Calculated properties

Formula & Symmetry & Case & Theory & Remark & Result \\
\hline
the aqueous cleavage of the Si-N bond of Si(OH)2-NH in the ring Si(OH)2NH(SiH2NH) (a cluster model of silicon nitride) by F⁻ & - & 3 further explicit waters, etchant at 1 mol/L, associative path & DLPNO-CCSD(T)/CBS//B3LYP-D4 plus ωB97M-V/SMD solvation & this method missed its lab check & Gibbs energy of the reactant complex relative to the separated reactants (25 °C) 25.8 kJ/mol; Gibbs energy of the first transition state relative to the separated reactants (Si-F forms, 25 °C) 38.8 kJ/mol; Gibbs energy of the intermediate relative to the separated reactants (adduct, 25 °C) 15.2 kJ/mol; Gibbs energy of the second transition state relative to the separated reactants (Si-N breaks and 2 H transfers, 25 °C) 19.8 kJ/mol; Gibbs energy of the product complex relative to the separated reactants (25 °C) -69.0 kJ/mol \\
Si(100)-(2×1), with one Cl on each dimer atom & - & etch step (*Si)2(*SiCl)SnCl + HCl(g) → (*Si)(*SiCl)SnCl2 + *SiH (HCl breaking the Sn-Si back bond; Sn in place of the reacting Si atom), 1.18 nm² cell & transition-state theory on HSE06-D3(BJ)//r²SCAN+rVV10 & r2SCAN+rVV10 missed its lab check on barriers; a higher saddle may lie on the way; a lower path may exist & log10 of the rate of crossing the barrier in s⁻¹ (from the gas at 1 Torr, per free site, 25 °C) -21.9; log10 of the rate of crossing the barrier in s⁻¹ (from the gas at 1 Torr, per free site, 250 °C) -11.3; log10 of the rate of crossing the barrier in s⁻¹ (from the gas at 1 Torr, per free site, 600 °C) -5.5; log10 of the rate constant of crossing the barrier in s⁻¹ (from the adsorbed state, 25 °C) -15.8; log10 of the rate constant of crossing the barrier in s⁻¹ (from the adsorbed state, 250 °C) -4.1 \\
amorphous In-Ga-Zn-O (In:Ga:Zn = 1:1:2) & - & In atom (with a share of the trapped electrons; neighbours O at 2.12, 2.20, 2.35, 2.39 and 2.44 Å; nearest metal In at 2.74 Å; 2.7 Å from the defect) at interstitial H (charge -1; as a hydroxyl; nearest metals Ga at 2.4 Å, In at 2.7 Å, In at 2.8 Å, Zn at 3.0 Å and In at 3.0 Å) & LAK on r²SCAN geometries & such values missed their lab check, which had only other elements; a learned potential made the glass; it may ionize in a larger cell; metals trap two of the electrons, and in HSE06 such forms are almost never as stable as charge +1; includes a lasting rearrangement of the glass & quadrupole coupling C_Q of ¹¹⁵In -324 MHz; field-gradient asymmetry η 0.65 \\
glassy InGaZnO$_4$ & - & O atom (bonded to 4 Zn; 2.86 Å from the defect) at an O vacancy holding one H (charge -1; as H on metal; the missing O was bonded to 1 In, 1 Ga and 1 Zn; nearest metals Ga at 1.4 Å, In at 1.7 Å, Zn at 2.2 Å, Zn at 3.3 Å and In at 3.5 Å) & DFT (r2SCAN) & not checked against measurements; a learned potential made the glass; metals trap two of the electrons, and in HSE06 such forms are almost never as stable as charge +1; without the cell's charged background, about 0.2 eV higher per unit of positive charge; with the core hole its sign may differ & initial-state O 1s binding-energy shift (relative to its element's mean in the defect-free film) 0.24 eV; initial-state O 1s binding-energy shift (relative to the same atom without the defect) 0.45 eV \\
H atom transfer from adsorbed CH$_2$OH to the Si-terminated C54-TiSi$_2$(111) surface, leaving HCHO* & - & - & rev-vdW-DF2 & not checked against measurements & reaction energy (each species adsorbed separately) -0.62 eV \\
hydroxylated monoclinic ZrO2(-111), with 2.3 terminal OH, 2.3 bridging OH and 2.3 H2O per nm² & - & etch step *Zr + *OH + HCl(g) → *Zr-Cl + H2O(g) (HCl turning OH into H2O), 1.33 nm² cell & r²SCAN+rVV10 & - & zero-point correction to the reaction energy (from the separated reactants to the separated products) 0.03 eV \\
bare Cu(100) surface & - & reaction SiMe3(NMe2) → C5H14NSi* + H* (by C-H scission; SiMe3(NMe2) = (dimethylamino)trimethylsilane), 1.01 nm² cell, gas at 10 Pa & transition-state theory on r²SCAN+rVV10 & this method missed its lab check on sticking probabilities & Arrhenius activation energy of the reaction from the adsorbed state (250 °C) 0.99 eV; log10 of the prefactor of the reaction from the adsorbed state in s⁻¹ (250 °C) 12.2; log10 of the rate constant of the reaction from the adsorbed state in s⁻¹ (250 °C) 2.6; log10 of the reverse rate constant in s⁻¹ (250 °C) 4.3; log10 of the reaction probability per collision (250 °C) -5.5 \\
4H-SiC (P63mc) with In on 2.08% of the Si sites (1.0×10²¹ cm⁻³) & - & periodic array of neutral dopants, site beside 4 C (hexagonal), at the undoped r2SCAN lattice, site symmetry 3m, no spin-orbit coupling & TASK on r²SCAN geometries & not checked against measurements; another form is close in energy, and other methods may prefer it & shift on doping of the lowest level into which the valence band edge splits -0.374 eV; spectral weight of the lowest level into which the valence band edge splits 19 %; shift on doping of the second-lowest level into which the valence band edge splits 0.127 eV; spectral weight of the second-lowest level into which the valence band edge splits 77 % \\
an isolated pair of neutral Ti and Ir atoms & - & lowest electronic state found, classical scattering by the repulsive part of the potential, by centre-of-mass energy & scalar-relativistic LDA & not checked against measurements & momentum-transfer cross section (at 100 eV) 3.89 Å²; momentum-transfer cross section (at 300 eV) 2.61 Å²; momentum-transfer cross section (at 1000 eV) 1.52 Å²; momentum-transfer cross section (at 3000 eV) 0.822 Å² \\
isolated neutral Cd–Sb diatomic system & - & lowest electronic state found, classical scattering by the repulsive part of the potential, by centre-of-mass energy & scalar-relativistic MP2 & not checked against measurements & momentum-transfer cross section (at 100 eV) 5.42 Å²; momentum-transfer cross section (at 300 eV) 3.58 Å² \\
wurtzite Al0.75Sc0.25N with Hf on 4.17% of the cation sites and C on 4.17% of the anion sites & - & stress-free, one quasi-random Al34Sc12Hf2C2N46 cell, single domain & DFT (r2SCAN) & not checked against measurements & elastic constant C11 322 GPa; elastic constant C12 150 GPa; elastic constant C13 127 GPa; elastic constant C33 229 GPa; elastic constant C44 107 GPa \\
a-Ta$_2$O$_5$ with a surface OH coverage of 4.7 per nm² & - & bis(cyclopentadienyl)ruthenium adsorbed, 1.27 nm² cell & transition-state theory on ωB97M-V//r²SCAN+rVV10 & not checked against measurements; one patch of a glass that a learned potential made; the slab has a lower form & Arrhenius activation energy of molecular desorption (250 °C) 1.08 eV; log10 of the rate constant of molecular desorption in s⁻¹ (150 °C) 3.9; log10 of the rate constant of molecular desorption in s⁻¹ (250 °C) 6.3; log10 of the rate constant of molecular desorption in s⁻¹ (350 °C) 8.0; log10 of the rate constant of molecular desorption in s⁻¹ (450 °C) 9.2 \\
gaseous SiO2⁺ & - & doublet, cation of: silicon dioxide & ωB97X-D3(BJ) & - & harmonic wavenumber (mode 1 of 4 in ascending order) 203 cm-1; harmonic wavenumber (mode 2 of 4 in ascending order) 229 cm-1; harmonic wavenumber (mode 3 of 4 in ascending order) 830 cm-1; harmonic wavenumber (mode 4 of 4 in ascending order) 1321 cm-1 \\
the aqueous cleavage of the Hf-O bond of Hf(OH)3-OHf(OH)3 (a cluster model of HfO2) by HF2⁻ & - & no further explicit waters, etchant at 1 mol/L, a path on which the metal first binds the new group & ωB97M-V/SMD//B3LYP-D4 & this method missed its lab check; includes the metal's uptake of water; the metal may hold too few waters; with so few waters the separated reactants lie too high, so the etchant seems too reactive; forms with a further bridge, which can be much lower, were left out & Gibbs energy of the reactant complex relative to the separated reactants (25 °C) 4.2 kJ/mol; Gibbs energy of the first intermediate relative to the separated reactants (with the bond whole and a new group other than water on the metal, 25 °C) -56.7 kJ/mol; Gibbs energy of the second transition state relative to the separated reactants (Hf-F forms, 25 °C) -33.5 kJ/mol; Gibbs energy of the second intermediate relative to the separated reactants (with the bond whole and a new group other than water on the metal, 25 °C) -111.5 kJ/mol; Gibbs energy of the third transition state relative to the separated reactants (H transfer, 25 °C) -43.6 kJ/mol; Gibbs energy of the fourth transition state relative to the separated reactants (Hf-O breaks, 25 °C) -64.0 kJ/mol \\
TiN & Fm$\bar{3}$m & isolated [100] wire in vacuum, 0.83 nm in diameter,, 24 atoms per repeat, as Ti12N12, 300 K, current along the wire & RPBE on rescaled r²SCAN geometries & not checked against measurements & ballistic conductance (Fermi level shifted by -0.2 eV) 6.52 G₀; ballistic conductance (Fermi level shifted by -0.1 eV) 7.46 G₀; ballistic conductance (Fermi level shifted by +0.1 eV) 7.99 G₀; ballistic conductance (Fermi level shifted by +0.2 eV) 7.98 G₀ \\
OH-terminated amorphous SiO$_2$ (4.1 OH nm⁻²) & - & band of the antisymmetric deformation of CH3 bonded to N (mixed with the umbrella of CH3 bonded to N; 8 modes per cell) at the reacting site before the step O-H* + O-Hf(C5H5)(NMe2)2* → (O)2Hf(C5H5)(NMe2)* + HNMe2 (earlier: HfCp(NMe2)3 binds at O-H and loses NMe2 as HNMe2), 1.5 nm² cell & r²SCAN+rVV10 & not checked against measurements; one small patch, and a learned potential made the glass & infrared intensity (per cell, field normal to the surface) 17 km/mol \\
isolated neutral Zn–W diatomic system & - & lowest electronic state found, spin-unrestricted & scalar-relativistic r²SCAN & - & expectation value of S² (2.4 Å apart) 12.02 \\
3C-SiC & F-43m & Pt on Si's site, charge +2, no free-carrier scattering & HSE06 (partly with r²SCAN force constants) + T-matrix and Boltzmann transport & the same calculation in r2SCAN missed its lab check on dopants that give free carriers; the defect's scattering is probably a little low; from a small supercell, whose images affect the defect strongly & lattice thermal conductivity at 300 K (1e17 defects/cm³) 535 W/(m K); lattice thermal conductivity at 300 K (1e18 defects/cm³) 504 W/(m K); lattice thermal conductivity at 300 K (1e19 defects/cm³) 389 W/(m K); lattice thermal conductivity at 300 K (1e20 defects/cm³) 172 W/(m K) \\
L10 PdZn & P4/mmm & - & optB88-vdW//rev-vdW-DF2 & not checked against measurements; counts from a falsely ferromagnetic state of an element & energy of formation -0.56 eV/atom \\
aluminum-doped monoclinic HfO$_2$, S.G. P21/c, 6.25% cation-site doping, O-site vacancies 1.56% compensating and 1.56% uncompensated & - & stress-free, one quasi-random Hf30Al2O62 cell & DFT (PBEsol) & not checked against measurements & shortest edge of the pseudocubic cell 5.091 Å; middle edge of the pseudocubic cell 5.134 Å; longest edge of the pseudocubic cell 5.265 Å \\
slab of Si$_{0.5}$Ge$_{0.5}$(100)-(2×1) with each dimer atom capped by a single H and HF subsequently added at an areal density of 0.8 nm⁻² & - & recoil ejection of SiHF from the surface, kick along the outward normal to the group SiHF as a whole, which has 2 Si-Si bonds to the surface and whose Si lies 1.47 Å below the highest atom, 1.22 nm² cell at 0 K, one trajectory after a recoil of 7.019 eV & r²SCAN molecular dynamics & - & greatest force pulling the SiHF back 3.57 eV/Å; rise of the SiHF at the greatest force 1.02 Å; angle of its flight from the normal (as the SiHF comes clear) 17 degrees; kinetic energy of its lateral motion (as the SiHF comes clear) 0.04 eV; kinetic energy of its rotation and vibration (as the SiHF comes clear) 0.55 eV; kinetic energy of the slab (as the SiHF comes clear) 0.90 eV \\
GaN & - & W at the Ga position, in its lowest form at each charge & DD-r²SCAN & not checked against measurements & transition level above valence band (+2/+1) 2.01 eV; pressure coefficient of the transition level's height above the valence band (+2/+1) -4 meV/GPa; pressure coefficient of the transition level's depth below the conduction band (+2/+1) 42 meV/GPa \\
cubic Y$_2$O$_3$ & Ia$\bar{3}$ & interstitial H next to interstitial H, charge 0 & DFT (r2SCAN) & such values missed their lab check, which had only other elements & initial-state Y 3d binding-energy shift from the perfect crystal (one atom 4.3 Å from the defect's centre) 0.37 eV \\
aqueous-phase reaction of Zn(OH)(OZn(OH)(H$_2$O)$_2$)(H$_2$O)$_2$ with HBr to give ZnBr(OH)(H$_2$O)$_2$ and Zn(OH)$_2$(H$_2$O)$_2$ & - & undissociated molecules at 1 mol/L in pure water, no explicit solvent & ωB97M-V/C-PCM//B3LYP-D4 & checked against only a few measurements & Gibbs energy of reaction at 25 °C -47.3 kJ/mol \\